Calculated properties

r2SCAN+rVV10 predicts that monoclinic La2PbS4 (Cc, No. 9) has a calculated direct gap Eg^dir of 2.28 eV.
HSE06 hybrid DFT predicts that KCaSb (P4/nmm) has a calculated direct gap Eg^dir of 2.43 eV.